Simulation summary

compound & case & theory & remark & transition-state destabilisation relative to the clean surface, both energies referenced to the gas (positive = less stable) [eV] \\
\hline
reaction Si2H6* + Cl* → SiH3SiH2* + HCl* on Si-terminated PtSi(011) (axes b < a < c) precovered with 6.3 Cl per nm² & lateral cell area: 1.58 nm² & rev-vdW-DF2 & this method missed its lab check on clean surfaces' barriers; the barrier may be too high, as the path starts above the reactants' lowest state; the surface itself rearranges; the layer rearranges into a higher form than its reference, and a lower one may exist; the clean surface's value is doubtful & 2.31 \\
step WBr5* + Si* → WBr4* + SiBr* on Si-terminated tetragonal WSi2(112) at a pre-existing Si coverage of 14.5 per nm² & lateral cell area: 1.24 nm² & optB88-vdW//rev-vdW-DF2 & the same calculation in rev-vdW-DF2 missed its lab check on clean surfaces' barriers; the surface itself rearranges; the search may have missed a lower arrangement of the layer; only an estimate, as no saddle converged & 0.68 \\
the reaction OH* → H* + O* on Ni/Si-terminated NiSi(111) precovered with 13.0 O per nm² & 1.16 nm² cell & rev-vdW-DF2 & this method missed its lab check on clean surfaces' barriers; the layer has a lower arrangement that the search missed; the surface itself rearranges; the layer rearranges into a lower form than its reference; may include a further rebuilding of the surface & -0.18 \\
reaction Si3H8* → SiH3SiHSiH3* + H* on Si-terminated IrSi(011) (axes b < a < c) precovered with 4.4 PF3 per nm² & lateral cell area: 1.57 nm² & rev-vdW-DF2 & this method missed its lab check on clean surfaces' barriers; it binds differently on the clean surface; the clean surface's value is doubtful & 1.41 \\
N2O* → NO* + N* on Ru(0001) with 3.1 Me-amd per nm² & 1.59 nm² cell, Me-amd: N,N'-dimethylacetamidinate & optB88-vdW//rev-vdW-DF2 & the same calculation in rev-vdW-DF2 missed its lab check on clean surfaces' barriers; the clean surface's cell may differ in width & 0.12 \\
dissociation of adsorbed MoI into adsorbed Mo and I on Si-terminated Mo3Si(110) precovered with 11.8 Si per nm² & lateral cell area: 1.35 nm² & RPBE//rev-vdW-DF2 & the barrier may be too high, as the path starts above the reactants' lowest state; the surface itself rearranges & -0.86 \\
reaction SiH2Cl2* → SiH2Cl* + Cl* on Si-terminated TaSi2(10-12) precovered with 9.2 Cl per nm² & lateral cell area: 1.53 nm² & RPBE//rev-vdW-DF2 & the layer has a lower arrangement that the search missed; the surface itself rearranges; counts from the reactant's rearranged layer; the top may be too high, as its layer is in a higher form than the reactant's; may include a further rebuilding of the surface; the layer is metastable; only an estimate, as no saddle converged; it binds differently on the clean surface & 3.93 \\
reaction Si2Cl6* → 2 SiCl3* on Si-terminated CoSi2(111) precovered with 1.8 PF3 per nm² & lateral cell area: 1.12 nm² & rev-vdW-DF2 & this method missed its lab check on clean surfaces' barriers; a lower path, on which other bonds change too, may exist; only an estimate, as no saddle converged; the clean surface's value is doubtful & 0.34 \\
reaction Mo(CH2CHCH2)Cp(CO)2* + O* → Mo(CH2CCH2)Cp(CO)2* + OH* on Mo(321) precovered with 10.8 O per nm² & lateral cell area: 1.67 nm² & RPBE//rev-vdW-DF2 & the barrier may be far too high, as the path may not begin at the reactant's lowest pose; the clean surface was searched harder than the layer; it binds differently on the clean surface; the clean surface's cell may differ in width; the clean surface's value is doubtful & 6.77 \\
the reaction N2O* → N2* + O* on Ir(111) precovered with 2.5 Me-amd per nm² & 1.61 nm² cell, Me-amd: N,N'-dimethylacetamidinate & optB88-vdW//rev-vdW-DF2 & the same calculation in rev-vdW-DF2 missed its lab check on clean surfaces' barriers; the clean surface's cell may differ in width & -0.54 \\
step Si3H8* → SiH3SiHSiH3* + H* on Cl-precovered CsCl-type RuSi(110) (Ru/Si termination, 7.2 Cl nm⁻²) & lateral cell area: 0.97 nm² & rev-vdW-DF2 & this method missed its lab check on clean surfaces' barriers; the barrier may be too high, as the path starts above the reactants' lowest state; the surface itself rearranges; the clean surface was searched harder than the layer & 1.95 \\
Al(C2H5)3(a) → Al(C2H5)2(a) + C2H5(a) on Al-terminated RuAl(100) with 7.4 adsorbed CO per nm² & lateral cell area: 1.07 nm² & optB88-vdW//rev-vdW-DF2 & the same calculation in rev-vdW-DF2 missed its lab check on clean surfaces' barriers; the barrier may be too high, as the path starts above the reactants' lowest state; the surface itself rearranges; the layer rearranges into a higher form than its reference, and a lower one may exist; an earlier saddle may be higher; it binds differently on the clean surface & 0.37 \\
step CH3OH* → CH3* + OH* on the (211) surface of rhodium precovered with 1.7 (Cp) per nm² & lateral cell area: 1.78 nm² & r2SCAN+rVV10//rev-vdW-DF2 & the same calculation in rev-vdW-DF2 missed its lab check on clean surfaces' barriers; the layer rearranges into a higher form than its reference, and a lower one may exist; the search may have missed a lower arrangement of the layer; the slab's lower magnetic state isn't used; the clean surface's cell may differ in width & 0.32 \\
SiHCl3* → SiHCl2* + Cl* on Co/Si-terminated CoSi(100) with 1.3 iPr-amd per nm² & 1.56 nm² cell, iPr-amd: N,N'-diisopropylacetamidinate & r2SCAN+rVV10//rev-vdW-DF2 & the same calculation in rev-vdW-DF2 missed its lab check on clean surfaces' barriers; the saddle is mainly another motion than the bond's breaking; the slab's lower magnetic state isn't used; it binds differently on the clean surface; the clean surface's cell may differ in width & 0.90 \\
surface reaction SiH3CH3(ad) → SiH2CH3(ad) + H(ad) on the Si termination of C54-TiSi2(111) in the presence of 5.9 preadsorbed I atoms per nm² & lateral cell area: 1.36 nm² & rev-vdW-DF2 & this method missed its lab check on clean surfaces' barriers; the layer has a lower arrangement that the search missed; the layer rearranges into a higher form than its reference, and a lower one may exist; it binds differently on the clean surface; the clean surface's value is doubtful & 0.82 \\
the reaction SiH3Cl* → SiH2Cl* + H* on Si-terminated MnP-type RhSi(011) (axes b < a < c) precovered with 4.4 PF3 per nm² & 1.58 nm² cell & RPBE//rev-vdW-DF2 & it binds differently on the clean surface & 0.77 \\